DFT results

We ran r2SCAN+rVV10 on a gain peak (mostly the umbrella of CH3 bonded to Si) in the infrared difference spectrum (after less before, reacting groups only, field normal to the surface, 20 cm-1 line width) of the step O-H* + SiMe3(NMe2) → O-SiMe3* + HNMe2 on hydroxylated MgO(111), with 13.1 bridging OH per nm² (in-plane cell area of 0.9 nm²) (remark: not checked against measurements; the product may have lower forms) and found that its gain in integrated IR intensity per cell, taken as that of one line of matching height is 29 km/mol.
We ran HSE06 hybrid DFT on the O-site F dopant in amorphous InGaZnO (In/Ga/Zn = 3/1/2) (on a threefold O site with In neighbors at 2.07, 2.13 and 2.15 Å in the pristine host, Fermi energy at the conduction band edge, with respect to ½F2 and ½O2) (remark: a learned potential made the glass; not checked against measurements; one site in one model) and found that its E^f (q = +1) is -1.74 eV.
We ran transition-state theory on rev-vdW-DF2//r2SCAN+rVV10 on tricarbonyl(trimethylenemethane)ruthenium adsorbed on a full inhibitor layer of 1,2,4-triazole (bound by triazole → C2H3N3*; 3.8 per nm²), less one molecule per cell, on clean (0001) facet of Ru (A = 1.57 nm² per cell) (remark: not checked against measurements; it binds more strongly between the inhibitors; with estimated vibrations) and found that its Arrhenius desorption activation energy of the intact molecule at 250 °C is 0.54 eV, its log10 of the molecular desorption rate constant in s⁻¹ at 150 °C is 11.1 and its log10 of the molecular desorption rate constant in s⁻¹ at 250 °C is 12.3.
We ran HSE06 on r2SCAN geometries on an O atom (bonded to 1 In and 2 Ga; to 1 In and 3 Ga without the defect; 3.98 Å from the defect) at an O vacancy holding one H (charge +1; as H on metal; the missing O was bonded to 1 In and 2 Ga; nearest metals Ga at 1.8 Å, In at 1.9 Å, Ga at 2.2 Å, Ga at 3.6 Å and Ga at 3.7 Å) in In-Ga-Zn oxide (amorphous, 1:2:1 metal atomic ratio) (remark: such values missed their lab check; a learned potential made the glass; includes a lasting rearrangement of the glass) and found that its ¹⁷O quadrupole coupling constant (C_Q) is 5.24 MHz.
When anatase-structured TiO2 ((001) thin film, in-plane strain 50% of that for lattice matching to CaRuO3, film space group I41/amd) is calculated with HSE06 on r2SCAN+rVV10 geometries (remark: not checked against measurements), the calculated VBM–CBM gap is 3.6 eV.
When Nd-doped monoclinic HfO2 (P21/c) with Nd on 6.25% of cation sites and charge-compensating vacancies on 1.56% of O sites (relaxed lattice parameters and positions (zero stress), one Hf30Nd2O63 SQS, no configurational averaging) is calculated with r2SCAN+rVV10 (remark: not checked against measurements), the bulk modulus (Voigt–Reuss–Hill average) is 171 GPa and the Hill average of the shear modulus, μ_H is 97 GPa.
We ran r2SCAN meta-GGA on interstitially incorporated Pb in amorphous Si3N4 (charge state q = 0, arithmetic mean over cells) (remark: a learned potential made the glass) and found that its Bader charge on the lead (Pb) atom at the migration transition state is 0.94 e, its total magnetisation at the diffusion saddle point is 0 μ_B, its distance from Pb to its nearest atom at the transition state of migration is 2.28 Å and its E_strain of the glass (transition state of migration) is 7.19 eV.
When a H_i center in InSb-I (at the chemical-potential limit giving the lowest formation energy, Δμ(H) = -0.71 eV (elemental reference)) is calculated with r2SCAN+rVV10 with HSE06 band edges + a hydrogenic model with r2SCAN's band mass (remark: an unsure finite-size correction; not checked against measurements), the E_form at the VBM (q = 0) is 1.75 eV.
When the reaction O-H* + MoO2Cl2 → O-MoOCl2(OH)* at a full inhibitor layer of butylphosphonic acid (bound by BuPO3H2 + OH* → PC4H10O3* + H2O; 4.7 per nm²), less one molecule per cell, on a-Ta2O5 slab with 4.7 surface OH per nm² (1.27 nm² supercell, gas pressure 10 Pa) is calculated with transition-state theory on rev-vdW-DF2//r2SCAN+rVV10 (remark: not checked against measurements; a surface atom is drawn up, over an unknown barrier; an unconfirmed saddle; one patch of a glass that a learned potential made; the product can fall back, so it assumes a further step that takes 1 s; the reference layer relaxed to a lower form; the slab has a lower form; with estimated vibrations), the common logarithm of the net per-site reaction rate in s⁻¹ at 250 °C, competition from other reactions ignored is -15.4, the common logarithm of the net per-site reaction rate in s⁻¹ at 400 °C, competition from other reactions ignored is -15.1 and the common logarithm of the net per-site reaction rate in s⁻¹ at 550 °C, competition from other reactions ignored is -14.8.
When a surface Al atom (bonded to 3 N, and to N of the adsorbate; level with the adsorbate-free surface's top heavy atom; one of 2 alike) beside intact adsorbed SiMe2(NMe2)2 on clean (10-10) surface of AlN (at a coverage of 1.08/nm²) is calculated with r2SCAN ΔSCF on r2SCAN+rVV10 geometries (remark: its lab check passed, but had no case like this; at best metastable, as a reacted form is lower), the Al 2p3/2 CLS relative to the substrate component is 0.46 eV, the initial-state part of BE(Al 2p3/2) − BE(substrate Al 2p3/2) is 0.38 eV and the final-state contribution to the Al 2p3/2 core-level shift relative to the substrate peak is 0.08 eV.
We ran r2SCAN-D4//ωB97X-D3(BJ) on the dissociation of CClBr2 into CClBr and Br in the gas phase (remark: not checked against measurements) and found that its bond cleavage energy at 0 K is 2.46 eV.
When the reaction Si(nPr)(OMe)3 → Si(nPr)(OMe)2* + OMe* (with further changes of bonds; Si(nPr)(OMe)3 = trimethoxy(propyl)silane) on a-HfO2 slab with 6.7 surface OH per nm² (1.19 nm² supercell, gas pressure 10 Pa) is calculated with transition-state theory on r2SCAN+rVV10 (remark: this method missed its lab check on sticking probabilities; a lower path may exist; one patch of a glass that a learned potential made; with estimated vibrations), the log10 of the prefactor of the reaction from the adsorbed state in s⁻¹ at 250 °C is 10.6 and the log10 of the first-order rate constant for reaction of the adsorbed species, in s⁻¹, at 250 °C is 2.9.
We ran PBE0-D3(BJ) on the gas-phase reaction GeF2Cl2 → GeFCl2 + F and found that its ΔH_diss(298 K) of the bond is 487.0 kJ/mol and its ΔrS(298 K, 1 bar) is 151 J/(mol K).
We ran scalar-relativistic r2SCAN on a two-atom system of uncharged He and Y in free space (most stable electronic state found within the spin-unrestricted approach) and found that its S² expectation value at an internuclear distance of 1.3 Å is 1.08, its S² expectation value at an internuclear distance of 1.4 Å is 1.13, its S² expectation value at an internuclear distance of 1.5 Å is 1.16, its S² expectation value at an internuclear distance of 1.6 Å is 1.19, its S² expectation value at an internuclear distance of 1.8 Å is 1.24 and its S² expectation value at an internuclear distance of 2 Å is 1.25.
We ran detailed balance with unit sticking on r2SCAN+rVV10//rev-vdW-DF2 on NHNH adsorbed on W(110) (remark: the same calculation in rev-vdW-DF2 missed its lab check on binding energies) and found that its log10(k_d/s⁻¹) for desorption at 200 °C is -27.0, its log10(k_d/s⁻¹) for desorption at 300 °C is -19.3 and its log10(k_d/s⁻¹) for desorption at 400 °C is -13.9.
We ran HSE06 hybrid DFT on the O-site F dopant in amorphous InGaZnO (In/Ga/Zn = 1/1/2) (Fermi energy set to the CBM, with respect to ½F2 and ½O2) (remark: a learned potential made the glass; not checked against measurements) and found that its standard deviation of the site-dependent formation energy for the charge state q = +1 is 0.26 eV.
We ran HSE06 + Boltzmann transport with a constant mean free path on YIr3 [R-3m] (r2SCAN structure) (remark: the same calculation in r2SCAN missed its lab check) and found that its n_H(295 K) from the magnitude of the mean Hall coefficient is 6.20 ×10²² cm⁻³ and its Hall mobility at 295 K divided by the mean free path in nm is 0.655 cm2/V·s.
We ran HSE06 on r2SCAN geometries on a Zn atom (neighbours O at 1.90, 1.91, 1.99 and 2.06 Å; nearest metal Zn at 2.87 Å; 4.37 Å from the defect) at an O vacancy (charge +1; the missing O was bonded to 1 In and 2 Zn; nearest metals Zn at 1.9 Å, In at 2.0 Å, Zn at 2.9 Å, Zn at 3.3 Å and Zn at 3.4 Å) in amorphous In-Zn mixed oxide with a molar In-to-Zn ratio of 1:2 (remark: a learned potential made the glass; it may ionize in a larger cell; this form is never the stable one in HSE06) and found that its s-channel spin population in the atom's projector augmented-wave sphere is 0.003 electrons, its atomic p spin population (PAW sphere) is 0.004 electrons and its d-orbital spin population in the atom's PAW sphere is 0.002 electrons.
When the gas-phase reaction POCl3 → POCl2 + Cl is calculated with PBE0-D3(BJ), the initial-state P-Cl bond length for the ligand that is lost is 1.998 Å, the sum of Wiberg-Mayer bond orders to the leaving ligand is 0.83, the relaxed force constant of the breaking bond is 298 N/m, the net charge on the dissociating ligand in the undissociated reactant from Bader analysis is -0.58 e and the unrelaxed electronic dissociation energy is 363 kJ/mol.
When a Ga atom (bonded to 4 O; 3.40 Å from the defect) at an O vacancy (charge +2; the missing O was bonded to 2 In and 1 Zn; nearest metals In at 2.5 Å, In at 2.5 Å, Zn at 2.6 Å, Ga at 2.7 Å and Ga at 3.4 Å) in In-Ga-Zn oxide (amorphous, 2:1:1 metal atomic ratio) is calculated with HSE06 on r2SCAN geometries (remark: such values missed their lab check; a learned potential made the glass), the ⁷¹Ga QCC (C_Q) is 12.1 MHz.
We ran CCSD(T)//ωB97X-D3(BJ) on IrH2⁺ formation from gas-phase IrH3 (e⁻ + IrH3 → IrH2⁺ + H + 2e⁻) (remark: not checked against measurements) and found that its thermochemical threshold at 0 K is 12.00 eV.
We ran transition-state theory on r2SCAN+rVV10 on H2 adsorbed on Mo native oxide, modeled as a-MoO3 with 4.1 OH/nm² (1.46 nm² supercell, gas pressure 10 Pa) (remark: not checked against measurements; one patch of a glass that a learned potential made) and found that its log10 of the equilibrium fractional coverage by the intact molecule at 250 °C, ignoring reactions is -7.9.
We ran RPBE//rev-vdW-DF2 on cyclo[CCCH2CHCCCHCH2](ads) → CCHCH2CCCH2CHC(ads) on Rh(211) (remark: not checked against measurements) and found that its reaction energy E_rxn, non-interacting separate adsorbates is -0.28 eV.
When phenol adsorbed on a-Al2O3 slab with 7.2 surface OH per nm² (1.11 nm² supercell, gas pressure 10 Pa) is calculated with transition-state theory on r2SCAN+rVV10 (remark: not checked against measurements; includes a surface proton's move; one patch of a glass that a learned potential made; the slab has a lower form), the log10 of the equilibrium fractional coverage by the intact molecule at 250 °C, ignoring reactions is -1.8.
When the etch step (*Si)(*SiH)2SiH + HF(g) → (*SiH)2SiHF + *SiH (HF breaking the Si-Si back bond) on slab of Si(110) whose top-layer atoms are each capped with one H (simulation cell of 1.25 nm²) is calculated with transition-state theory on HSE06-D3(BJ)//r2SCAN+rVV10 (remark: r2SCAN+rVV10 missed its lab check on barriers), the log10(r/s⁻¹) for barrier crossing per vacant site from the gas at 1 Torr and 25 °C is -27.3, the log10(r/s⁻¹) for barrier crossing per vacant site from the gas at 1 Torr and 250 °C is -14.1, the log10(r/s⁻¹) for barrier crossing per vacant site from the gas at 1 Torr and 600 °C is -7.1 and the log₁₀[k(25 °C)/s⁻¹] for reaction from the adsorbed complex is -20.8.
We ran PBE0-D3(BJ) on gaseous P(NHtBu)3 and found that its R(P-N), central atom-ligand is 1.715 Å, its central P atomic charge from intrinsic atomic orbitals is 0.91 e and its q_Bader(P), central atom is 2.09 e.
When the GaN(0001) surface with 3/4 ML OH and 1/4 ML H2O atop Ga, after substitution of Cl for 2.9 OH per nm² (surface area of 1.05 nm² per cell) is calculated with r2SCAN+rVV10 (remark: the polar slab has an unscreened field; the starting surface has a lower form), the average Bader charge, before surface modification, on surface Ga atoms that receive 1 added Cl is 1.74 e, the avg. Bader partial charge, surface Ga carrying 1 added Cl, after modification is 1.66 e, the mean Ga–N back-bond length before modification, for back bonds that stay intact, surface Ga bonded to 1 of the added Cl is 1.948 Å and the average backbond length to N after the modification for surface Ga bound to 1 of the added Cl (intact backbonds only) is 1.943 Å.
We ran scalar-relativistic LDA on a two-atom system of uncharged K and Nb in free space (lowest-energy electronic solution found, classical scattering integral over the repulsive part of the pair potential, energy as E_CM) (remark: not checked against measurements) and found that its transport cross section at 100 eV is 4.09 Å², its transport cross section at 300 eV is 2.47 Å², its transport cross section at 1000 eV is 1.27 Å² and its transport cross section at 3000 eV is 0.612 Å².
When the dissociation of SiH2I2 into SiH2I and I in the gas phase is calculated with CCSD(T)//ωB97X-D3(BJ) (remark: not checked against measurements), the bond cleavage energy at 0 K is 3.01 eV.
We ran collision-limit rate theory on ωB97M-V//ωB97X-D3(BJ) on HfI4 + Al(CH3)2Cl → HfClI3 + Al(CH3)2I (gas-phase ligand exchange) (remark: not checked against measurements; no saddle was found, and the real rate may be far lower) and found that its upper bound on log10 k_HPL at 100 °C (k in cm³/molecule/s) is -9.6, its upper bound on log10 k_HPL at 200 °C (k in cm³/molecule/s) is -9.6, its upper bound on log10 k_HPL at 300 °C (k in cm³/molecule/s) is -9.5 and its upper bound on log10 k_HPL at 400 °C (k in cm³/molecule/s) is -9.5.
We ran LAK on r2SCAN geometries on a Ga atom (bonded to 5 O; to 4 O without the defect; 2.56 Å from the defect) at interstitial H (charge -1; as a hydroxyl; nearest metals Ga at 2.6 Å, Ga at 2.6 Å, Ga at 2.8 Å, Ga at 2.9 Å and Ga at 3.1 Å) in glassy Ga2O3 (remark: such values missed their lab check; a learned potential made the glass; metals trap two of the electrons, and in HSE06 such forms are almost never as stable as charge +1; includes a lasting rearrangement of the glass) and found that its ⁷¹Ga QCC (C_Q) is -16.6 MHz.
When the aqueous cleavage of the Si-O bond of Si(OH)3-OPO(OH)2 (a cluster model of phosphosilicate glass) by HF with H3O⁺ (3 more waters included explicitly, 1 mol dm⁻³ etchant with its components already associated, proceeds associatively) is calculated with r2SCAN-D4/SMD//B3LYP-D4 (remark: this method missed its lab check; the change with temperature is unreliable), the log10 of the Eyring rate constant per bond (s⁻¹) at 80 °C and 1 M preassociated etchant is 7.4.